DFT results

TaN [P-6m2], cleavage through a sheet of Ru on Ta sites in the (10-10) plane, WC-type structure, 2.95 Ru per nm² or 1 per 4 primitive cells of the plane, neutral cell, cut between atomic planes 1.70 Å apart, with N outermost on one side and Ta on the other by r2SCAN+rVV10 on r2SCAN geometries (remark: not checked against measurements; r2SCAN probably overstates the clean faces' magnetism; the clean faces are a reconstruction, which may need heat to form) → change in relaxed ideal work of fracture per Ru atom (energy at the new surface minus that in the bulk, negative if embrittling) -0.74 eV, relative change in relaxed cleavage energy compared with the pristine crystal -7.1 %, relaxed W_sep (total for the two surfaces) 4.59 J/m^2